{"formula": "LiAg₂Cd(110) surface", "sg": "P4/mmm", "case": "slab thickness = 6.8 Å", "xc": "PBE+D3(BJ)", "remark": "doubtful: it includes the strain energy of another functional's geometry", "surface energy per unit area [J m⁻²]": 1.1}
{"formula": "SrCu₂O₃(100) surface", "sg": "Pmmn", "case": "slab thickness = 7.9 Å", "xc": "DFT-PBEsol", "surface energy per unit area [J m⁻²]": 0.9}
{"formula": "HgZnSe₂(11-20) surface", "sg": "P3m1", "case": "slab thickness = 8.3 Å", "xc": "DFT-PBEsol", "surface energy per unit area [J m⁻²]": 0.2}
{"formula": "full-Heusler Co₂FeAl(110) surface", "case": "slab thickness = 8.0 Å", "xc": "PET-OMat-S (machine-learned potential)", "surface energy per unit area [J m⁻²]": 2.3}
{"formula": "PbBi(110) surface", "sg": "P4/mmm", "case": "slab thickness = 5.0 Å", "xc": "DFT-PBE", "surface energy per unit area [J m⁻²]": 0.2}
{"formula": "perovskite MgGeO₃(100) surface", "sg": "Pnma", "case": "slab thickness = 7.7 Å", "xc": "PBEsol+D3(BJ)", "remark": "doubtful: it includes the strain energy of another functional's geometry", "surface energy per unit area [J m⁻²]": 2.0}
{"formula": "GaAlN₂(11-20) surface", "sg": "P3m1", "case": "slab thickness = 4.7 Å", "xc": "DFT-PBE", "remark": "doubtful: it includes the strain energy of another functional's geometry", "surface energy per unit area [J m⁻²]": 2.1}
{"formula": "FeB2", "sg": "Pnma", "case": "(100) surface, 9.6 Å film", "xc": "LAK", "remark": "doubtful: it includes the strain energy of another functional's geometry", "surface energy per unit area [J m⁻²]": 2.6}
{"formula": "Pb₂SSe(11-20) surface", "sg": "R-3m", "case": "slab thickness = 4.2 Å", "xc": "PET-OMAD-S (machine-learned potential)", "surface energy per unit area [J m⁻²]": 0.3}
{"formula": "scheelite-type PbWO₄(001) surface", "case": "slab thickness = 12.2 Å", "xc": "DFT-PBE", "surface energy per unit area [J m⁻²]": 0.2}
{"formula": "Pb₄SnSe₅(010) surface", "sg": "R-3m", "case": "slab thickness = 4.3 Å", "xc": "DFT (LDA)", "surface energy per unit area [J m⁻²]": 0.3}
{"formula": "TiTa₂W₃(100) surface", "sg": "P2/m", "case": "slab thickness = 8.4 Å", "xc": "EAM (force field)", "surface energy per unit area [J m⁻²]": 2.8}
{"formula": "Sr₂MgH₆(10-10) surface", "sg": "P-3m1", "case": "slab thickness = 18.7 Å", "xc": "PBE+D3(BJ)", "remark": "doubtful: it includes the strain energy of another functional's geometry", "surface energy per unit area [J m⁻²]": 0.9}
{"formula": "CsLaSi₄(110) surface", "sg": "C222₁", "case": "slab thickness = 6.7 Å", "xc": "PET-OMat-S (machine-learned potential)", "surface energy per unit area [J m⁻²]": 0.0}
{"formula": "layered LiCoO₂(11-20) surface", "sg": "R-3m", "case": "slab thickness = 8.4 Å", "xc": "RPBE", "surface energy per unit area [J m⁻²]": 1.9}
{"formula": "Fe₂Ni(10-11) surface", "sg": "P-3m1", "case": "slab thickness = 4.0 Å", "xc": "EAM (force field)", "surface energy per unit area [J m⁻²]": 1.6}
{"formula": "SrIn₂Al₂(100) surface", "sg": "Imm2", "case": "slab thickness = 7.1 Å", "xc": "DFT-PBE", "surface energy per unit area [J m⁻²]": 0.6}
{"formula": "Mo₃CrN₄(11-20) surface", "sg": "P-6m2", "case": "slab thickness = 5.6 Å", "xc": "DFT-r2SCAN", "remark": "doubtful", "surface energy per unit area [J m⁻²]": 2.4}
{"formula": "AlNbO4", "sg": "Cmmm", "case": "(010) surface, 9.7 Å film", "xc": "MACE-MPA-0 (machine-learned potential)", "surface energy per unit area [J m⁻²]": 0.4}
{"formula": "WMo2Ni2", "sg": "C2/m", "case": "(100) surface, 7.9 Å film", "xc": "DFT-PBE", "surface energy per unit area [J m⁻²]": 2.7}
{"formula": "HfPtGe₂(010) surface", "sg": "Pmn2₁", "case": "slab thickness = 11.7 Å", "xc": "DFT-PBEsol", "remark": "doubtful: it includes the strain energy of another functional's geometry", "surface energy per unit area [J m⁻²]": 1.4}
{"formula": "Hg₅Se₄Te(100) surface", "sg": "I-4m2", "case": "slab thickness = 4.4 Å", "xc": "SevenNet-0 (machine-learned potential)", "surface energy per unit area [J m⁻²]": 0.1}
{"formula": "NiAs-type IrSn", "sg": "P63/mmc", "case": "(10-10) surface, 13.8 Å film", "xc": "PET-OMat-S (machine-learned potential)", "surface energy per unit area [J m⁻²]": 1.1}
{"formula": "MnFe₂Co(11-20) surface", "sg": "P3m1", "case": "slab thickness = 6.1 Å", "xc": "DFT-PBEsol", "remark": "doubtful", "surface energy per unit area [J m⁻²]": 3.9}